Simulation summary

bare C54-TiSi$_{2}$(001) slab, pyridine adsorbed, cell footprint 1.57 nm², gas pressure set to 10 Pa / transition-state theory on rev-vdW-DF2//r2SCAN+rVV10 (remark: not checked against measurements; the slab has a lower form) / log₁₀ of the equilibrium fractional surface coverage of the undissociated molecule at 250 °C, reactions excluded -0.2
Cu(111) (clean surface), MoO2Cl2 adsorbed on a full inhibitor layer of ethanol (bound by EtOH → C2H5O* + ½ H2; 4.7 per nm²), less one molecule per cell,, cell footprint 1.48 nm², gas pressure set to 10 Pa / transition-state theory on optB88-vdW//r2SCAN+rVV10 (remark: not checked against measurements; a better pose may have been missed; the inhibitors move aside, over an unknown barrier; with estimated vibrations) / log₁₀ of the equilibrium fractional surface coverage of the undissociated molecule at 400 °C, reactions excluded -3.3
non-crystalline Ta$_{2}$O$_{5}$ with 4.7 surface OH groups per square nanometer, dimethylbis(methylcyclopentadienyl)hafnium adsorbed, cell footprint 1.27 nm², gas pressure set to 10 Pa / transition-state theory on optB88-vdW//r2SCAN+rVV10 (remark: not checked against measurements; one patch of a glass that a learned potential made; the slab has a lower form) / log₁₀ of the equilibrium fractional surface coverage of the undissociated molecule at 250 °C, reactions excluded -0.5
α-cristobalite SiO$_{2}$(101) slab terminated by single silanols at a coverage of 4.9 nm⁻², MoO2Cl2 adsorbed on a full inhibitor layer of (dimethylamino)trimethylsilane (bound by SiMe3(NMe2) + H* → SiC3H9* + C2H7N; 2.5 per nm²), cell footprint 1.63 nm², gas pressure set to 10 Pa / transition-state theory on r2SCAN+rVV10 (remark: not checked against measurements; with estimated vibrations) / log₁₀ of the equilibrium fractional surface coverage of the undissociated molecule at 400 °C, reactions excluded -10.3
Mo(110) (clean surface), butanethiol adsorbed, cell footprint 1.12 nm², gas pressure set to 10 Pa / transition-state theory on optB88-vdW//r2SCAN+rVV10 (remark: not checked against measurements) / log₁₀ of the equilibrium fractional surface coverage of the undissociated molecule at 250 °C, reactions excluded 0.0
W(110) (clean surface), HfI4 adsorbed on a full inhibitor layer of ethanol (bound by EtOH → C2H5O* + ½ H2; 6.7 per nm²), cell footprint 1.48 nm², gas pressure set to 10 Pa / transition-state theory on r2SCAN+rVV10 (remark: not checked against measurements; with estimated vibrations) / log₁₀ of the equilibrium fractional surface coverage of the undissociated molecule at 250 °C, reactions excluded -9.0
Ru(0001) (clean surface), trichloro(cyclopentadienyl)hafnium adsorbed on a full inhibitor layer of bis(dimethylamino)dimethylsilane (bound by SiMe2(NMe2)2 → SiC6H17N2* + ½ H2; 1.9 per nm²), cell footprint 1.57 nm², gas pressure set to 10 Pa / transition-state theory on rev-vdW-DF2//r2SCAN+rVV10 (remark: not checked against measurements; with estimated vibrations) / log₁₀ of the equilibrium fractional surface coverage of the undissociated molecule at 250 °C, reactions excluded -9.8
Si(100)(2×1) saturated with one OH/H pair per dimer (all OH on one side of the row), bis(ethylcyclopentadienyl)ruthenium adsorbed on a full inhibitor layer of (dimethylamino)trimethylsilane (bound by SiMe3(NMe2) + H* → SiC3H9* + C2H7N; 3.4 per nm²), cell footprint 1.18 nm², gas pressure set to 10 Pa / transition-state theory on HSE06-D3(BJ)//r2SCAN+rVV10 (remark: not checked against measurements; crowded by its periodic images; with estimated vibrations) / log₁₀ of the equilibrium fractional surface coverage of the undissociated molecule at 250 °C, reactions excluded -8.6
bare TiN(100), bis(ethylcyclopentadienyl)ruthenium adsorbed on a full inhibitor layer of methanethiol (bound by MeSH → CH3S* + ½ H2; 6.2 per nm²), 1.78 nm² cell, gas at 10 Pa / transition-state theory on rev-vdW-DF2//r2SCAN+rVV10 (remark: not checked against measurements; with estimated vibrations) / log₁₀ of the equilibrium fractional surface coverage of the undissociated molecule at 250 °C, reactions excluded -8.7
non-crystalline HfO$_{2}$ with 6.7 surface OH groups per square nanometer, MoCl5 adsorbed on a full inhibitor layer of aniline (bound by aniline + OH* → C6H6N* + H2O; 4.2 per nm²), less one molecule per cell,, cell footprint 1.19 nm², gas pressure set to 10 Pa / transition-state theory on r2SCAN+rVV10 (remark: not checked against measurements; one patch of a glass that a learned potential made; with estimated vibrations) / log₁₀ of the equilibrium fractional surface coverage of the undissociated molecule at 400 °C, reactions excluded -1.6
bare Co(0001), bis(dimethylamino)dimethylsilane adsorbed, 0.84 nm² cell, gas at 10 Pa / transition-state theory on rev-vdW-DF2//r2SCAN+rVV10 (remark: this method missed its lab check on desorption; crowded by its periodic images) / log₁₀ of the equilibrium fractional surface coverage of the undissociated molecule at 250 °C, reactions excluded -6.2
β-Si3N4(0001) with 6.0 OH and 6.0 NH per nm², bis(acetylacetonato)dicarbonylruthenium adsorbed, 1.50 nm² cell, gas at 10 Pa / transition-state theory on optB88-vdW//r2SCAN+rVV10 (remark: not checked against measurements; the slab has a lower form) / log₁₀ of the equilibrium fractional surface coverage of the undissociated molecule at 250 °C, reactions excluded -6.2
NH$_{2}$/NH$_{3}$-terminated AlN(0001), with NH$_{2}$ on 3/4 and NH$_{3}$ on 1/4 of the topmost Al atoms, Hf(NO3)4 adsorbed, cell footprint 1.00 nm², gas pressure set to 10 Pa / transition-state theory on rev-vdW-DF2//r2SCAN+rVV10 (remark: not checked against measurements; the adsorbed molecule has a nearly broken bond; the polar slab has an unscreened field) / log₁₀ of the equilibrium fractional surface coverage of the undissociated molecule at 250 °C, reactions excluded -12.0
non-crystalline Al$_{2}$O$_{3}$ with 7.2 surface OH groups per square nanometer, tetrakis(ethylmethylamido)hafnium adsorbed, cell footprint 2.22 nm², gas pressure set to 10 Pa / transition-state theory on r2SCAN+rVV10 (remark: not checked against measurements; includes a surface proton's move; one patch of a glass that a learned potential made; the slab has a lower form) / log₁₀ of the equilibrium fractional surface coverage of the undissociated molecule at 250 °C, reactions excluded -3.8
4H-SiC(0001) surface with one OH group bonded to each topmost Si, MoCl5 adsorbed, cell footprint 0.98 nm², gas pressure set to 10 Pa / transition-state theory on rev-vdW-DF2//r2SCAN+rVV10 (remark: not checked against measurements; on the hexagonally stacked one of this polytype's two terraces) / log₁₀ of the equilibrium fractional surface coverage of the undissociated molecule at 250 °C, reactions excluded -10.0
hydroxylated m-ZrO$_{2}$($\bar{1}$11) with 4.5 × 10¹⁴ bridging OH/cm², tetrakis(dimethylamido)hafnium adsorbed on a full inhibitor layer of butanethiol (bound by BuSH + OH* → C4H9S* + H2O; 3.0 per nm²), less one molecule per cell,, cell footprint 1.33 nm², gas pressure set to 10 Pa / transition-state theory on rev-vdW-DF2//r2SCAN+rVV10 (remark: not checked against measurements; with estimated vibrations) / log₁₀ of the equilibrium fractional surface coverage of the undissociated molecule at 250 °C, reactions excluded -11.5